When Pd(C) in 4H-CSi (on the 2b site with 4 Si neighbours at a mean 1.88 Å) is calculated with DD-RSH-CAM, the shortest Pd–Si bond length, q = +1 is 2.24 Å, the Δr(Pd) from the lattice site, q = +1 is 0.43 Å, the shortest Pd–Si bond length, q = 0 is 2.25 Å, the Δr(Pd) from the lattice site, q = 0 is 0.49 Å, the shortest Pd–Si bond length, q = -1 is 2.25 Å and the Δr(Pd) from the lattice site, q = -1 is 0.46 Å.